First-principles data

| crystal | case | functional | unpaired electrons (charge +5) | unpaired electrons (charge +3) | unpaired electrons (charge +2) | unpaired electrons (charge +1) | unpaired electrons (charge 0) | unpaired electrons (charge -1) |
|---|---|---|---|---|---|---|---|---|
| zircon-type HfO4Si | As substitutional on O (AsO) | r²SCAN | 0.0 | 0.0 | 1 | 0.0 | 1 | 0.0 |